## InCl₂Br (C2/m, no. 12), [010]–[001] shear strain: +1.5%
HSE06+D3 results
mean distance to the nearest neighbour: 2.569 Å
shortest distance from Cl to its first shell of neighbours: 2.536 Å
longest distance from Cl to its first shell of neighbours: 2.541 Å